Task: estimate the r2SCAN+rVV10//rev-vdW-DF2 result for Al(CH3)Cp adsorbed on Al-terminated Al3Ta(110) (remark: the same calculation in rev-vdW-DF2 missed its lab check).
Answer: reaction energy of formation from solid aluminum, gaseous CH₄ and gaseous H₂ 6.15 eV

Q: What does RPBE//rev-vdW-DF2 give for atomic H coadsorbed with 11.8 preadsorbed F atoms per nm² on Ru(0001) (surface cell area 1.02 nm²) (remark: the same calculation in rev-vdW-DF2 missed its lab check on clean surfaces)?
A: The formation energy referenced to gas-phase H₂ is 0.43 eV and the shift in adsorption energy vs. the clean surface (positive if weaker) is 0.90 eV.